First-principles data

LAK on r2SCAN geometries gives an In atom (bonded to 4 O and 1 H; to 5 O without the defect; 2.02 Å from the defect) at an O vacancy holding two H (charge 0; as two H on metals; the missing O was bonded to 4 In; nearest metals In at 1.9 Å, In at 2.2 Å, In at 2.4 Å, In at 2.4 Å and Ga at 3.4 Å) in amorphous 3:1:2 indium-gallium-zinc oxide (remark: such values missed their lab check, which had only other elements; a learned potential made the glass) a C_Q(¹¹⁵In) of 232 MHz.
LAK on r2SCAN geometries gives an In atom (bonded to 5 O; to 6 O without the defect; 3.07 Å from the defect) at an O vacancy (charge 0; the missing O was bonded to 2 In and 1 Ga; nearest metals In at 1.5 Å, Ga at 1.9 Å, Zn at 3.0 Å, In at 3.1 Å and Ga at 3.4 Å) in InGaZnO4 (amorphous, low density, 4.75 g/cm³) (remark: such values missed their lab check, which had only other elements; a learned potential made the glass; includes a lasting rearrangement of the glass) a C_Q(¹¹⁵In) of 250 MHz.
LAK on r2SCAN geometries gives an In atom (bonded to 6 O at 2.10 to 2.46 Å) in amorphous 2:1:2 indium-gallium-zinc oxide (defect-free, quenched sample 2) (remark: such values missed their lab check, which had only other elements; a learned potential made the glass) a C_Q(¹¹⁵In) of 273 MHz.
r2SCAN predicts that an In atom (bonded to 5 O; to 6 O without the defect; 2.49 Å from the defect) at an O vacancy (charge +2; the missing O was bonded to 3 In and 1 Ga; nearest metals In at 2.2 Å, Ga at 2.3 Å, In at 2.5 Å, In at 2.6 Å and Ga at 3.8 Å) in amorphous indium gallium oxide with an atomic In:Ga ratio of 1:1 (remark: such values missed their lab check, which had only other elements; a learned potential made the glass) has a C_Q(¹¹⁵In) of 331 MHz and an EFG asymmetry parameter η of 0.18.